DFT results

Sc₂InN in Cmcm, neutral missing In atom, In-rich conditions; r2SCAN; formation enthalpy 1.54 eV
As₂Te₂Se in R-3m, neutral missing Se atom, Se-rich conditions; r2SCAN+rVV10; formation enthalpy 2.00 eV